r2SCAN run on one H atom captured by and sitting in an O vacancy of amorphous SnO2, two H–Sn bonds (1.81 Å, 2.20 Å), first O neighbour of H at 2.57 Å, defect in the -1 charge state (remark: a learned potential made the glass; this method's wavenumbers just missed their lab check) finished: frequency of the highest harmonic H mode = 1444 1/cm, Bader atomic charge of H = -0.45 e
r2SCAN run on H interstitial in 1:1:1 (In:Sn:Zn) amorphous In-Sn-Zn oxide, charge state -1, H–Zn bonds 1.71 and 1.76 Å, H–Sn bond 2.34 Å, shortest H–O distance 2.31 Å (remark: a learned potential made the glass; this method's wavenumbers just missed their lab check) finished: frequency of the highest harmonic H mode = 1276 1/cm, Bader atomic charge of H = -0.44 e